First-principles data

rev-vdW-DF2 predicts that the band of the rock of CH3 bonded to C (mixed with the twist of CH2 bonded to C and Zn; the lower in wavenumber of 2 such; 2 modes per cell) at the reacting site after the step O-H* + ZnEt2 → O-ZnEt* + C2H6 on hydroxylated (-111)-oriented monoclinic HfO<sub>2</sub> surface with 2.3 × 10¹⁴ terminal and 2.3 × 10¹⁴ bridging OH per cm² (1.3 nm² cell) (remark: not checked against measurements; the product may have lower forms) has an I<sub>IR</sub> per cell (E ⊥ surface) of 1.2 km/mol.